DFT results

Within r²SCAN, an interstitial P atom (P_i) in AlTiN2 (space group I4_1/amd) (another low site, P takes a site of N and pushes that atom out, P next to 3 Al and 3 Ti and 2 N, host N displaced off the lattice sites, 0.08 Å from the nearest ideal N site) is found to have a P LVM energy (lowest of 3 modes, fixed host) of 53 meV, an intermediate ħω of the three localized P modes in a rigid host lattice of 60 meV and a ħω_max of the three P modes (fixed host) of 67 meV.